Computed values

HSE gives the (11-20) surface of IrSb in P63/mmc (12.0 Å film) a theoretical energy band gap of 0.00 eV. HISS predicts that the rhombohedral LaPd<sub>2</sub>Ga (11-20) surface in R-3m (13.1 Å thick) has a near-Fermi-level density of states (DOS, window half-width ≈ 0.2 eV) of 0.485 states/eV per atom.